- CH3NH2 adsorbed on Ni/Si-terminated NiSi(111): r2SCAN+rVV10//rev-vdW-DF2 (remark: the same calculation in rev-vdW-DF2 missed its lab check) adsorption energy (negative if bound) -1.70 eV, formation energy (against CH4(g), NH3(g) and H2(g)) -0.55 eV
- amorphous Al2O3 surface at a coverage of 7.2 OH per nm², surface O atom (bonded to H and Al, and to Al of the adsorbate; 0.5 Å below the adsorbate-free surface's top heavy atom) beside intact adsorbed AlMeCl2, surface concentration Γ = 0.90 nm⁻²: r2SCAN+rVV10 (remark: one small patch, and a learned potential made the glass; the surface is metastable, as it has a lower form) bond length O-H 0.96 Å, bond length O-Al 1.92 Å, bond length O-Al (to the adsorbate) 1.82 Å
- amorphous HfO2 with 6.7 OH per nm², reaction [C4H9S]* + HfCp2Cl2 → Cl* + [C4H9S]Hf(C5H5)2Cl (HfCp2Cl2 = dichlorobis(cyclopentadienyl)hafnium) at a full inhibitor layer of butanethiol (bound by BuSH + OH* → C4H9S* + H2O; 3.3 per nm²), 1.19 nm² cell: ωB97M-V//r2SCAN+rVV10 (remark: not checked against measurements; an unconfirmed saddle; one patch of a glass that a learned potential made) transition-state energy (relative to the separated reactants) -0.28 eV, activation barrier (from the adsorbed state) 0.69 eV
- amorphous InGaZn4O7 capped with amorphous Al2O3, added Si atom (bonded to 4 O at 1.58 to 1.67 Å; 3.4 Å into the amorphous InGaZn4O7 from the interface) at Si on Zn's site with added H (charge +1; 2.6 Å into the amorphous InGaZn4O7 from the interface) in a stack: r2SCAN ΔSCF on HSE06 geometries (remark: atoms' shifts narrowly missed their lab check; one small model of the interface; includes a wider rearrangement of the stack) core-level Si 2p binding energy (from the valence band maximum of amorphous InGaZn4O7, calibrated to one measured line) 101.36 eV
- gas-phase dissociative electron attachment e⁻ + n-C3F7OCH3 → CH3OCF2CFCF3⁻ + F, parent molecule: heptafluoropropyl methyl ether: B2GP-PLYP-D3(BJ)//ωB97X-D3(BJ) (remark: not checked against measurements) thermochemical threshold energy at 0 K 2.71 eV
- layered hexagonal GaN with Ti donors on 18.8% of the cation sublattice and compensating metal-site vacancies on 6.25% of it, flat layers imposed, fully relaxed Ga36Ti9N48 supercell, one special quasi-random structure: r2SCAN+rVV10 (remark: not checked against measurements) energy relative to the wurtzite phase 272.8 meV per formula unit
- CuBaP [#194], r²SCAN geometry: PBEsol product ρλ of resistivity and mean free path (constant mean free path, along a) 56.9 ×10⁻¹⁶ Ω m², product ρλ of resistivity and mean free path (constant mean free path, along c) 119 ×10⁻¹⁶ Ω m², product ρλ of resistivity and mean free path (constant mean free path, from the conductivity's mean over directions) 69.0 ×10⁻¹⁶ Ω m²
- alpha-BeO, Ga at the Be position, charge state +1, free-carrier scattering neglected, directionally averaged: HSE06 (partly with r2SCAN force constants) + T-matrix and Boltzmann transport (remark: the same calculation in r2SCAN missed its lab check on dopants that give free carriers; the defect's scattering is probably a little low) lattice thermal conductivity at 300 K (1e17 defects/cm³) 382 W/(m K), lattice thermal conductivity at 300 K (1e18 defects/cm³) 376 W/(m K), lattice thermal conductivity at 300 K (1e19 defects/cm³) 332 W/(m K), lattice thermal conductivity at 300 K (1e20 defects/cm³) 183 W/(m K), lattice thermal conductivity at 300 K (1e21 defects/cm³) 50.3 W/(m K)
- Sn solute at the Ir Σ5(210)[001] STGB (fcc), substituted for Ir, areal solute concentration 1.21 atoms/nm²: PBEsol + Landauer transport (remark: the same calculation in r2SCAN missed its lab check on pure metals' clean boundaries; may not be converged) specific resistance added to the clean boundary's 0.067 fΩ m², specific resistance 0.515 fΩ m², mean electron reflection probability 51.5 %, Landauer conductance per area 1.001 ×10¹⁵ S/m²
- gas-phase reaction SeMe(OiPr) → SeMe + OiPr: PBE0-D3(BJ) (remark: not checked against measurements) bond dissociation enthalpy at 298 K 215.9 kJ/mol, reaction entropy at 298 K and 1 bar 165 J/(mol K)
- isolated neutral Ag–W atom pair, lowest electronic state identified: scalar-relativistic r2SCAN energy of the next electron configuration found above the lowest (1.5 Å apart) 0.52 eV, energy of the next electron configuration found above the lowest (1.6 Å apart) 0.92 eV
- H/Si(111) (initially one H atop each surface Si) with 2.6 × 10¹⁴ cm⁻² of the H replaced by Cl, recoil ejection of SiCl from the surface, center-of-mass impulse on SiCl along the outward normal, with its Si atom 2.08 Å below the highest atom and 3 Si-Si bonds to the substrate, cell area 1.15 nm², T = 0 K: r2SCAN (remark: Bader's method divides the host's own bonds unreliably) Bader charge of the kicked Si (before the kick) 0.45 e, mean Bader charge of the Si bonded to it (before the kick) 0.01 e
- WF2⁺ formation from gaseous WF3⁺ by neutral loss of F: ωB97M-V//ωB97X-D3(BJ) (remark: not checked against measurements; includes a large, rough spin-orbit shift; a ground state's spin is unsure; spin-contaminated) dissociation energy at 0 K 5.49 eV
- H-adsorbed Cu(111) (θ = 27.3 H/nm², initially adsorbate-free surface), 0.66 nm² surface cell: r2SCAN+rVV10 (remark: a rebuilt layer, which a real surface needn't reach) mean Bader charge before the modification (surface Cu bonded to 4 H of the added atoms) -0.03 e, mean Bader charge after the modification (surface Cu bonded to 4 H of the added atoms) 0.34 e, mean length of the intact back bonds to Cu before the modification (surface Cu bonded to 4 H of the added atoms) 2.513 Å, mean length of the intact back bonds to Cu after the modification (surface Cu bonded to 4 H of the added atoms) 2.586 Å
- clean Ru(0001) single-crystal surface, ordered monolayer of the thiol C6H6S (R-SH → RS* + ½ H2, R = phenyl): rev-vdW-DF2 (remark: not checked against measurements; a small difference, which magnifies errors) reaction energy per added molecule (on going from 3.17 to 3.97 per nm², negative if favourable) -1.2 eV, reaction energy per added molecule (on going from 3.97 to 4.54 per nm², negative if favourable) -2.3 eV
- two-dimensional GeS monolayer with the SnS-type lattice, at +2% biaxial strain, uniform polarization reversal at fixed lattice, at the transition state: r2SCAN+rVV10 (remark: not checked against measurements) shortest Ge-S distance (Ge with 5 neighbors) 2.32 Å, longest Ge-S distance (Ge with 5 neighbors) 3.48 Å